Computed values

HSE06 run on interstitial O near the interface of amorphous ZrO2 on amorphous Al2O3, 2.6 Å into the amorphous Al2O3 from interface 2, bonded to 2 Al + 1 O at charge +2, bonded to 3 Al at charge -2 (remark: one site in one model; a metastable level; this method missed its lab check) finished: (+2/+1) charge transition level above the a-ZrO2 VBM = 1.50 eV, depth of the (+2/+1) defect level below the conduction band edge of amorphous ZrO2 = 3.56 eV, (+2/+1) charge transition level above the a-Al2O3 VBM = 1.20 eV, depth of the (+2/+1) defect level below the conduction band edge of amorphous Al2O3 = 4.24 eV
PBEsol (partly with r²SCAN force constants) + T-matrix and Boltzmann transport run on MgO in Fm-3m, B on O's site, neutral, 3 unpaired electrons, 1e20 defects/cm³ (remark: the same calculation in r2SCAN missed its lab check; leaves out scattering by the defect's spin or reorientation) finished: κL (300 K, defect mass perturbation only) = 53.8 W/mK, κ_lat at 300 K with the defect modeled as a pure force-constant perturbation = 45.8 W/mK
r²SCAN run on amorphous In-Ga-O with In:Ga = 1:2, O atom (bonded to 3 Ga; 2.92 Å from the defect) at interstitial H (charge +1; as a hydroxyl; nearest metals Ga at 2.6 Å, Ga at 2.6 Å, Ga at 2.7 Å, Ga at 3.1 Å and In at 3.3 Å) (remark: not checked against measurements; a learned potential made the glass; includes a lasting rearrangement of the glass; without the cell's charged background, about 0.2 eV higher per unit of positive charge; with the core hole its sign may differ) finished: initial-state chemical shift of the O 1s binding energy from its mean in the defect-free film = 0.08 eV, initial-state O 1s core-level binding energy shift relative to the same atom in the defect-free structure = -0.02 eV
r²SCAN run on amorphous In-Ga-Zn oxide (In:Ga:Zn = 10:1:1), O atom (bonded to 4 In; 2.94 Å from the defect) at an O vacancy holding two H (charge +2; as one H on metal and a hydroxyl; the missing O was bonded to 3 In and 1 Ga; nearest metals Ga at 1.8 Å, In at 2.2 Å, In at 2.5 Å, In at 2.8 Å and In at 3.6 Å) (remark: such values missed their lab check; a learned potential made the glass; includes a lasting rearrangement of the glass) finished: ¹⁷O quadrupolar coupling constant C_Q = -2.54 MHz, EFG asymmetry parameter η = 0.69
r²SCAN run on β-Ga2O3 in C2/m, N on O's site next to interstitial H, on the O site with 3 Ga neighbours at a mean 1.87 Å, net spin 1 μB at charge +1 and 0 μB at charge 0, in a metastable form at charge 0 (remark: one charge is never the lowest (negative U); such energies were too low in their lab check) finished: vertical emission energy for radiative capture of an electron by the defect in charge state +1 = 0.18 eV, E_abs for electron photoemission to the conduction band from q = 0 (vertical) = 2.22 eV
PBEsol run on cobalt monoaluminide (CoAl) in #221, sheared along [-1-11] on (123), cell otherwise free to relax finished: true stress in shear at 1.4% strain = 1.30 GPa, true stress in shear at 3.5% strain = 3.02 GPa, true stress in shear at 7% strain = 5.43 GPa, true stress in shear at 10.5% strain = 7.51 GPa, true stress in shear at 14% strain = 9.26 GPa, true stress in shear at 17.5% strain = 10.4 GPa
PBEsol on r²SCAN geometries run on nickel monosilicide (NiSi) in #62, rhodium replacing silicon (remark: not checked against measurements; may not be converged with the cell's size) finished: Rh impurity formation energy, referenced to bulk Rh and bulk Si = 1.87 eV
DD-PBE0 on HSE06 geometries run on ordered Hf0.5Zr0.5O2 in #7, titanium–carbon defect pair (Ti_{Hf}–C_{O}), polar orthorhombic phase, Hf and Zr in alternate (001) planes, charge -1, spin 1/2, on the O site with 2 Hf and 1 Zr at a mean 2.11 Å, about C1 symmetry, nucleus: Zr with 6 O at 2.03 to 2.32 Å and 1 C at 2.27 Å, 2.27 Å from the atom with the most spin (remark: this charge is never the stable one) finished: net unpaired spin inside the atomic Voronoi polyhedron = 0.013 electrons
r²SCAN run on interstitial hydrogen in an m-HfO2(010) stack contacted on both sides by TiN(001) electrodes, with an O excess of 3.7 nm⁻², inside the monoclinic HfO2 film, 5.6 Å off the outer plane of electrode atoms at interface no. 1, 9.4×10¹³ defects per square centimeter (remark: one site in one model; the charge is unsure) finished: charge state at the electrode Fermi level = 1 e
rev-vdW-DF2 run on pristine RuAl(110), ordered monolayer of the phosphonic acid C6H2F5O3P (R-PO(OH)2 → RPO3H* + ½ H2, R = pentafluorophenyl), packing density 2.66 molecules/nm², 1 per supercell (remark: this kind of calculation missed its lab check; r2SCAN+rVV10's magnetism here may be an artefact; such tilts were far too large) finished: chain tilt angle from the surface normal = 21 degrees
DD-PBE0 on HSE06 geometries run on ferroelectric orthorhombic hafnium(IV) oxide, yttrium–yttrium defect pair (Y_{Hf}–Y_{Hf}), charge -1, spin 1/2, about C1 symmetry, nucleus: O with 2 Hf at 2.05 to 2.09 Å and 2 Y at 2.19 to 3.02 Å, 2.67 Å from the atom with the most spin (remark: this charge is never the stable one; the electron may be partly the host's own) finished: ¹⁷O Fermi contact term = -8.69 MHz, ¹⁷O anisotropic HFCC A_aniso (A∥ = A_iso + 2A_aniso) = -9.71 MHz, ¹⁷O CQ = 1.55 MHz, net unpaired spin inside the atomic Voronoi polyhedron = 0.056 electrons
PBEsol run on Co at the Rh(111)/TaN(0001) coincidence interface with N-terminated WC-type TaN, area per solute 1.00 nm², supercell with 16:13 surface cells, rotation angle 13.9°, in-plane strains in TaN of 1.5% and 1.5% (remark: the same calculation in r2SCAN missed its lab check; an idealized interface, with no sites tried inside the TaN; the fracture surfaces are metastable) finished: change in Griffith work of interfacial separation per solute atom (Rice-Wang, negative if embrittling), solute on the rhodium fracture surface = 0.19 eV
PBEsol + spin-orbit coupling + Landauer transport run on N solute at the bcc W Σ17(530)[001] STGB, interstitial site, solute coverage 3.42 atoms/nm² (remark: the same calculation in r2SCAN missed its lab check on pure metals' clean boundaries; the solute changed the boundary's structure; the functionals differ widely on the added resistance; may not be converged) finished: solute contribution to the specific grain boundary resistance = 0.030 fΩ m², ASR (area-specific resistance) = 1.65 fΩ m², electron reflection coefficient R (mean) = 56.4 %, Landauer–Büttiker conductance per unit area = 0.3411 ×10¹⁵ S/m²
rev-vdW-DF2//r²SCAN+rVV10 run on H-terminated Ge(100)-(2×1) with one H per dimer atom, reaction Ge-H* + ZrCp(NMe2)3 → Ge-Zr(C5H5)(NMe2)2* + HNMe2 (ligand exchange on a hydrogen-ended surface), in-plane supercell area 1.28 nm² (remark: not checked against measurements; a lower path may exist) finished: transition-state energy relative to the adsorbed state = 0.18 eV, transition-state energy relative to the separated reactants = -0.40 eV, reverse barrier from the adsorbed products = 0.65 eV, Ea,overall incl. desorption (largest energy increase from any state to a later one) = 0.46 eV
PBEsol on HSE06 geometries run on aluminium nitride (AlN), zirconium–zirconium defect pair (Zr_{Al}–Zr_{Al}), charge +1, spin 1/2, about Cs symmetry, nucleus: N with 3 Al at 1.87 to 1.89 Å and 1 Zr at 2.09 Å, 2.09 Å from the atom with the most spin, mean of 2 alike finished: isotropic hyperfine parameter A_iso of ¹⁴N = 7.13 MHz, ¹⁴N anisotropic hyperfine constant b (A∥ = a + 2b) = 1.74 MHz, ¹⁴N nuclear quadrupole coupling constant = -0.89 MHz, net unpaired spin inside the atomic Voronoi polyhedron = 0.037 electrons
harmonic transition-state theory on RPBE//rev-vdW-DF2 run on breakup of surface-bound N2 into 2 adsorbed N on NiAl(100) terminated by Al finished: log10 kf(200 °C) in s⁻¹ = 4.2, log10 kf(300 °C) in s⁻¹ = 5.8, log10 kf(400 °C) in s⁻¹ = 6.9, log₁₀(k_−1/s⁻¹), reverse step, per site with θ = 1 for each reacting adsorbate, T = 300 °C = -11.7, base-10 logarithm of the reactive sticking coefficient at 300 °C = -9.9